Calculated properties

Formula	Case	Method	Remark	Average BEC of Hf along a [e]	avg. Hf Born effective charge (BEC, bb component) [e]	Average Born effective charge of Hf along the c axis [e]	Average BEC of Ti along a [e]	avg. Ti Born effective charge (BEC, bb component) [e]	Average Born effective charge of Ti along the c axis [e]
perovskite CaTiO3 with 6 Sr for Ca and 6 Hf for Ti in 8 formula units	one quasi-random cell, stress-free, space group P1, pseudocubic axes a ≤ b ≤ c	PBEsol on r2SCAN+rVV10 geometries	not checked against measurements	5.91	5.89	5.69	5.96	5.94	5.61